compound & system & functional & result \\
\hline
h-boron nitride & boron-on-nitrogen antisite defect, net magnetization 0 μB (q = 0), 1 μB (q = -1) & r2SCAN meta-GGA & generalized coordinate change ΔQ, charge states 0/-1 1.15 amu^½ Å; ΔR_max between charge states 0 and -1 0.11 angstrom \\
bare anatase TiO2(101) & reaction AlCl3 → AlCl2* + Cl* (dissociative adsorption), 1.16 nm² cell & HSE06-D3(BJ)//r²SCAN+rVV10 & calculated initial band gap E_g of the thin slab with its surface states 4.04 eV; highest occupied level of the slab relative to the vacuum level before the reaction -8.58 eV; E_LUMO of the slab vs. vacuum (before the step) -4.55 eV; calculated thin-slab band gap including surface states with the products adsorbed 2.98 eV \\